DFT results

InGaAsBi (Pmm2, no. 25), on the lattice of InGaAsSb by PBEsol => average nearest-neighbor distance 2.570 angstrom, mean distance d_avg of the 4 nearest atoms from the Bi site 2.735 angstrom
CdZnTe2 (P3m1), +3% biaxial strain in the (0001) plane, other dimensions held by PBEsol => average nearest-neighbor distance 2.718 angstrom, minimum distance from Te to its nearest neighbors 2.660 angstrom, distance from tellurium to the furthest atom in its first coordination sphere 2.831 angstrom
Nb4Se3 (R-3m, no. 166), on the lattice of Bi4Se3 by PBEsol => average nearest-neighbor distance 2.622 angstrom, mean distance d_avg of the 6 nearest atoms from the Nb site 3.048 angstrom
FeLa3O6 (P3m1, no. 156), on the lattice of La3LuO6 by PBE => average nearest-neighbor distance 2.294 angstrom, mean distance d_avg of the 4 nearest atoms from the Fe site 2.152 angstrom
AlAsO4 (I-4), +1.6% biaxial strain in the (001) plane, other dimensions held by PBEsol => average nearest-neighbor distance 1.706 angstrom, minimum distance from O to its nearest neighbors 1.696 angstrom, distance from oxygen to the furthest atom in its first coordination sphere 1.757 angstrom
TaScBa2O6 (Pmm2, no. 25), +3% uniaxial strain along [100], other dimensions held by r2SCAN => average nearest-neighbor distance 2.171 angstrom, minimum distance from Ba to its nearest neighbors 2.793 angstrom, distance from barium to the furthest atom in its first coordination sphere 3.091 angstrom
Y2Sr2CP2 (P-6m2, no. 187), +3% uniaxial strain along [1-100], other dimensions held by PBEsol => average nearest-neighbor distance 2.741 angstrom, minimum distance from Y to its nearest neighbors 2.416 angstrom, distance from yttrium to the furthest atom in its first coordination sphere 2.951 angstrom
ScAlN2 (P3m1), +3.6% uniaxial strain along [11-20], other dimensions held by PBE => average nearest-neighbor distance 1.966 angstrom, minimum distance from Sc to its nearest neighbors 2.053 angstrom, distance from scandium to the furthest atom in its first coordination sphere 2.188 angstrom
B2 ruthenium aluminide (Pm-3m, no. 221), +1.6% uniaxial strain along [001], other dimensions held by PBEsol => average nearest-neighbor distance 2.591 angstrom, minimum distance from Al to its nearest neighbors 2.591 angstrom, distance from aluminum to the furthest atom in its first coordination sphere 2.591 angstrom
Fe5Co6Pt2Ni (P4mm), +3% uniaxial strain along [110], other dimensions held by PBEsol => average nearest-neighbor distance 2.421 angstrom, minimum distance from Co to its nearest neighbors 2.372 angstrom, distance from cobalt to the furthest atom in its first coordination sphere 2.846 angstrom
Al2GaP3 (P3m1, no. 156), -1.5% biaxial strain in the (11-20) plane, other dimensions held by PBEsol => average nearest-neighbor distance 2.335 angstrom, minimum distance from P to its nearest neighbors 2.332 angstrom, distance from phosphorus to the furthest atom in its first coordination sphere 2.345 angstrom
CSi3 (P3m1), +1% biaxial strain in the (0001) plane, other dimensions held by r2SCAN => average nearest-neighbor distance 2.033 angstrom, minimum distance from Si to its nearest neighbors 1.910 angstrom, distance from silicon to the furthest atom in its first coordination sphere 2.356 angstrom
Mo3NbS8 (Pmm2, no. 25), +2.4% biaxial strain in the (010) plane, other dimensions held by r2SCAN+D3(BJ) => average nearest-neighbor distance 2.428 angstrom, minimum distance from S to its nearest neighbors 2.417 angstrom, distance from sulfur to the furthest atom in its first coordination sphere 2.471 angstrom
AlScIn2N4 (Pm, no. 6), on the lattice of In2GaAlN4 by PBE => average nearest-neighbor distance 1.995 angstrom, mean distance d_avg of the 4 nearest atoms from the Sc site 2.094 angstrom
wurtzite aluminium phosphide (P63mc, no. 186), +1.12% shear strain between [11-20] and [0001] by PBEsol => average nearest-neighbor distance 2.364 angstrom, minimum distance from P to its nearest neighbors 2.364 angstrom, distance from phosphorus to the furthest atom in its first coordination sphere 2.376 angstrom
spinel-type AlFe2O4, +1.5% biaxial strain in the (111) plane, other dimensions held by PBEsol => average nearest-neighbor distance 1.886 angstrom, minimum distance from O to its nearest neighbors 1.805 angstrom, distance from oxygen to the furthest atom in its first coordination sphere 1.809 angstrom
full-Heusler MnCo2Si, +4.5% shear strain between [110] and [001] by PBEsol => average nearest-neighbor distance 2.352 angstrom, minimum distance from Si to its nearest neighbors 2.347 angstrom, distance from silicon to the furthest atom in its first coordination sphere 2.468 angstrom
HfZr2CN2 (I4/mmm, no. 139), on the lattice of Ti2HfCN2 by PBE => average nearest-neighbor distance 2.164 angstrom, mean distance d_avg of the 6 nearest atoms from the Zr site 2.203 angstrom
ordered Ge1.5Si1.5N4 (R3, no. 146), -3.6% biaxial strain in the (0001) plane, other dimensions held by PBE => average nearest-neighbor distance 1.737 angstrom, minimum distance from Si to its nearest neighbors 1.710 angstrom, distance from silicon to the furthest atom in its first coordination sphere 1.746 angstrom
RhHfGe (P-62m, no. 189), +2% uniaxial strain along [0001], other dimensions held by r2SCAN => average nearest-neighbor distance 2.616 angstrom, minimum distance from Hf to its nearest neighbors 2.793 angstrom, distance from hafnium to the furthest atom in its first coordination sphere 3.384 angstrom
LuYSi2O7 (C2, no. 5), -2.25% biaxial strain in the (001) plane, other dimensions held by PBE => average nearest-neighbor distance 1.731 angstrom, minimum distance from Si to its nearest neighbors 1.624 angstrom, distance from silicon to the furthest atom in its first coordination sphere 1.637 angstrom
BiSbS3, 2D sheet, on the lattice of BiSbSe3 by PBE => average nearest-neighbor distance 2.786 angstrom, vertical distance between the top and bottom atoms 6.331 angstrom, average S-site bond length (first coordination sphere) 2.866 angstrom
WC-type NbN (P-6m2), on the lattice of WN by PBE => average nearest-neighbor distance 2.202 angstrom, mean distance d_avg of the 6 nearest atoms from the Nb site 2.202 angstrom
Al8Mn4Sc (I4/mmm, no. 139), +1.5% uniaxial strain along [100], other dimensions held by PBEsol => average nearest-neighbor distance 2.549 angstrom, minimum distance from Al to its nearest neighbors 2.498 angstrom, distance from aluminum to the furthest atom in its first coordination sphere 3.151 angstrom